According to HSE06 with spin–orbit coupling, ZnS₁₋ₓTeₓ (x = 0.5625)/ZnSe grown on GaAs(110) has an electron barrier from the first layer into the second of -0.377 eV, a hole barrier from the first layer into the second of 0.651 eV, a computed first layer's gap of 2.045 eV and a computed second layer's gap of 2.318 eV.
According to r2SCAN+rVV10 with HSE06 band edges, F-43m SiGe(110) on F-43m ScPdSb(110) has a valence offset (film less substrate) of -0.18 eV and a conduction offset (film less substrate) of 0.43 eV.
At the r²SCAN level, crystalline HfNbC2 on amorphous HfO2 with 7 O/nm² between them (remark: a learned potential made the glass; this method failed its lab check) shows an effective work function of 3.927 eV.
At the r²SCAN level, the crystalline Nb₃Cr/amorphous HfO₂ interface (remark: a learned potential made the glass) shows a work function of the parted electrode of 4.346 eV and a unrelaxed work of separation of 3.108 J/m².